Calculated properties

With DFT (LDA), we obtain for a neutral vacancy on the magnesium sublattice (9-fold site) in Mg8 Pd2 Sn3 (space group Cmmm) (26-atom cell, from the pure elements) a formation energy of 0.7 eV.

With DFT (LDA), we obtain for a neutral H interstitial in Y3In3TiS8 (space group R-3m) (30-atom cell, from the pure elements) (remark: doubtful: it includes the strain energy of another functional's geometry) a formation energy of 0.9 eV.

With DFT (LDA), we obtain for a neutral vacancy on the silicon sublattice (site 4 of 6) in ordered Sn0.25Si0.75 (space group P1) (32-atom cell, Si-rich) (remark: doubtful: it includes the strain energy of another functional's geometry) a formation energy of 2.4 eV.

Calculations on a neutral O interstitial in Y2CN2O2 (space group P63/mmc) (42-atom cell, from the pure elements) with DFT-r2SCAN yield a formation energy of 0.8 eV.

Calculations on a neutral P-on-Au antisite in SrAuP (space group I-4m2) (30-atom cell, from the pure elements) with vdW-DF2 (remark: doubtful: it includes the strain energy of another functional's geometry) yield a formation energy of 0.6 eV.

Calculations on a neutral vacancy on the zinc sublattice (site 1 of 3) in Ba2 Ge3 In1 Zn4 (space group P-4m2) (30-atom cell, from the pure elements) with DFT-HSE06 (remark: doubtful: it includes the strain energy of another functional's geometry) yield a formation energy of 1.2 eV.

Calculations on a neutral O interstitial in Ti2PtPd (space group Cmmm) (32-atom cell, from the pure elements) with DFT-r2SCAN yield a formation energy of -3.4 eV.

Calculations on a neutral vacancy on the yttrium sublattice in In5 Ni1 Y3 (space group P31m) (27-atom cell, from the pure elements) with DFT-PBEsol yield a formation energy of 3.1 eV.

Calculations on a neutral Zr vacancy in Zr2TaGe2 (space group P4/mbm) (40-atom cell, from the pure elements) with r2SCAN+D3(BJ) yield a formation energy of 4.4 eV.

With rMS-RPBEl, we obtain for a neutral vacancy on the iridium sublattice (site 1 of 2) in Ir6 Ta1 Zr1 (space group P4/mmm) (32-atom cell, from the pure elements) (remark: doubtful: it includes the strain energy of another functional's geometry) a formation energy of 3.5 eV.

Calculations on a neutral vacancy on the sulfur sublattice (site 5 of 5) in ordered WSnS3.5Se0.5 (space group Cm) (36-atom cell, from the pure elements) with DFT-PBEsol yield a formation energy of 1.4 eV.

With DFT-PBEsol, we obtain for a neutral vacancy on the palladium sublattice (site 2 of 4) in Au1 Pd9 Sn2 (space group P4/mmm) (24-atom cell, from the pure elements) a formation energy of 1.2 eV.

Calculations on a neutral vacancy on the fluorine sublattice (3-fold site) in F5 Ni1 Sc1 (space group C2/c) (28-atom cell, from the pure elements) with DFT-HSE06 (remark: not the ground state; doubtful: it includes the strain energy of another functional's geometry) yield a formation energy of 5.1 eV.

With WC, we obtain for a neutral vacancy on the lithium sublattice (site 5 of 5) in β-Li3VF6 (60-atom cell, from the pure elements) (remark: doubtful: it includes the strain energy of another functional's geometry) a formation energy of 2.7 eV.

Calculations on a neutral vacancy on the oxygen sublattice (site 3 of 4) in F2 Mg1 Mn1 O8 P2 V1 (space group P-1) (30-atom cell, from the pure elements) with DFT-r2SCAN yield a formation energy of 4.7 eV.

Calculations on a neutral As vacancy (site 4 of 4) in As8Te3 (space group C2/m) (33-atom cell, Te-rich) with rev-vdW-DF2 yield a formation energy of 1.6 eV.

With r2SCAN+rVV10, we obtain for a neutral chromium-on-calcium antisite defect in Ca2 Cr1 O6 Ta1 (space group C2/m) (40-atom cell, from the pure elements) (remark: not the ground state) a formation energy of 4.5 eV.

With DFT (LDA), we obtain for a neutral Al vacancy in MgZr2Al (space group P4/mmm) (36-atom cell, from the pure elements) (remark: doubtful: it includes the strain energy of another functional's geometry) a formation energy of 3.3 eV.

With r2SCAN+SOC, we obtain for a neutral native iridium interstitial in Ca2 Ga4 Ir1 Pd3 (space group P-4m2) (30-atom cell, from the pure elements) (remark: doubtful: it includes the strain energy of another functional's geometry) a formation energy of 1.0 eV.

With DFT-PBEsol, we obtain for a neutral vacancy on the hafnium sublattice in Cr1 Hf2 Rh1 (space group P4/mmm) (32-atom cell, from the pure elements) a formation energy of 4.0 eV.

Calculations on a neutral vacancy on the scandium sublattice (next to 6 S) in S3 Sb1 Sc4 (space group P63/mmc) (48-atom cell, from the pure elements) with r2SCAN+D3(BJ)-ATM yield a formation energy of 1.4 eV.

With DFT-HSE06, we obtain for a neutral vacancy on the zinc sublattice in Se2 Sn1 Zn1 (space group Pmmn) (32-atom cell, from the pure elements) (remark: doubtful: it includes the strain energy of another functional's geometry) a formation energy of 1.8 eV.

With DFT (LDA), we obtain for a neutral vacancy on the nickel sublattice (site 2 of 2) in In1 Ni6 Sn1 (space group P-6m2) (24-atom cell, from the pure elements) (remark: doubtful: it includes the strain energy of another functional's geometry) a formation energy of 1.2 eV.

Calculations on a neutral H interstitial in V5Ga3 (space group I-4m2) (32-atom cell, V-rich) with DFT-HSE06 (remark: doubtful: it includes the strain energy of another functional's geometry) yield a formation energy of 0.3 eV.